DFT results

| Compound | Case | Theory | Remark | Result |
|---|---|---|---|---|
| H/Si(001)-(2×1) with ε∥ = +1.5% | reaction H(g) + H* → H2(g) (abstraction by a radical) at a surface Si atom, 2.44 nm² cell | r²SCAN+rVV10 | - | ZPE contribution to the overall reaction energy, with reactants and products both at infinite separation 0.06 eV |
| otherwise clean silicon(001)-2×1 with one carbon atom in the nearest like top site not bonded to the site | reaction SiH3* → SiH2* + H* (decomposition of an adsorbed fragment; the group's H moves to a surface Si atom that is three or more bonds from its site, and its Si atom bonds to a surface Si atom that is bonded to its site) at the two atoms of one dimer (Si-SiH3 and Si-H), 2.36 nm² cell | r²SCAN+rVV10 | a bare dimer is flat rather than buckled in some state; other bonds change too; the product isn't quite the equation's | change in zero-point energy on reaction -0.01 eV |
| amorphous HfAl2O5 | reaction Al-O + HF → Al-F + H-O of one molecule with one Al-O bond, at one 1.74 Å bond picked as typical, with the attacked Al bonded to 4 O, and the leaving O to 3 Al at angles of 111° and 133° to the bond | r²SCAN+rVV10 | a learned potential made the glass; other bonds change too; the molecule splits at another bond first; the attacked bond doesn't fully break | ZPE correction to the reaction energy (from the gas-phase molecule and pristine glass) 0.14 eV |
| otherwise H-passivated Ge(110) surface | reaction Ge2H6(g) → GeH3* + GeH3* (dissociative adsorption) at two bonded surface atoms (bare Ge and bare Ge), 1.36 nm² cell | r²SCAN+rVV10 | other bonds change too; the product isn't quite the equation's | zero-point energy correction to the reaction energy from the separated reactants to the product -0.03 eV |
| Rh(111) with 1.0 F per nm² on its terrace | etch step *Rh + *F → RhF(g) (the Rh is an adatom, and takes F from the terrace), 0.99 nm² cell | r²SCAN+rVV10 | its electronic state is in doubt; r2SCAN+rVV10's magnetism here may be an artefact; the open-shell product is less sure | zero-point correction to the reaction energy to the separated products -0.03 eV |
| α-cristobalite SiO$_{2}$(101) terminated by 4.9 non-geminal single silanol groups per nm² | reaction O-SiMe3* + OH → O-SiMe2(CH2)* + H2O (hydrogen abstraction by a radical; following O-H* + SiMe3(NMe2) → O-SiMe3* + HNMe2; the grafted Si is bonded to one O of the surface), 1.63 nm² cell | r²SCAN+rVV10 | - | ZPE contribution to the overall reaction energy, with reactants and products both at infinite separation -0.01 eV |
| clean Si(001)-2×1 | reaction GeH4(g) → GeH3* + H* (dissociative adsorption; GeH3 goes to the Ge atom and H to the Si atom) at neighbouring atoms of two dimers in one row (bare Si and bare Ge), 2.36 nm² cell | r²SCAN+rVV10 | a state with two lone dangling bonds may have a lower, spin-polarized form | zero-point energy correction to the reaction energy from the separated reactants to the product 0.05 eV |
| (10$\bar{1}$0) face of AlN with no preadsorbed species | etch step SOCl2(g) → Cl (on 1 Al) + SOCl (on 1 Al and 1 N) (SOCl2 breaking its S-Cl bond), 0.93 nm² cell | r²SCAN+rVV10 | - | ZPE correction to the reaction energy (separated reactants → product) 0.03 eV |